First-principles data

Within RPBE, the (001) surface of Y3Pd3Ga8 [Immm] (remark: on (001), nearest to Ga and Y) is found to have a barrier to splitting gaseous H2 in RPBE of 0.27 eV, a barrier to splitting adsorbed H2 in RPBE of 0.35 eV and a transition-state energy for splitting H2 in RPBE of 0.27 eV.
The (101) surface of Cs2HfI4Br2 [P42/mnm] was studied in band alignment in G0W0 (on r²SCAN's bands) (remark: about 0.4 eV more on a face of like energy), where its margin for making oxygen at pH 7 by G0W0 equals 2.02 eV.